Computed values

Mn2Ni2W2O9 (manganese nickel tungsten oxide) in P-3c1, No. 165 by PBE+U -> highest spin moment of any atom 4.600 Bohr magnetons
GeVN2F2 in Pm, No. 6 by HSE03 -> highest spin moment of any atom 0.845 Bohr magnetons
LiAgFe2O4 (lithium silver iron oxide) in P2/m, No. 10 by PBE -> highest spin moment of any atom 3.966 Bohr magnetons
Li5Sn2Ni5O12 in C2 by PBE+U -> highest spin moment of any atom 1.760 Bohr magnetons
MgCr4O8 (magnesium chromium oxide) in F-43m, No. 216 by LDA -> highest spin moment of any atom 2.629 Bohr magnetons
RbCrSe2O6 in P63mc, No. 186 by r2SCAN -> highest spin moment of any atom 2.870 Bohr magnetons
Cu2CdSnO4 (copper cadmium tin oxide) in P4mm, No. 99 by PBE (remark: doubtful) -> highest spin moment of any atom 0.091 Bohr magnetons
K4CuFeF8 (potassium copper iron fluoride) in P4/mmm, No. 123 by r2SCAN -> highest spin moment of any atom 3.800 Bohr magnetons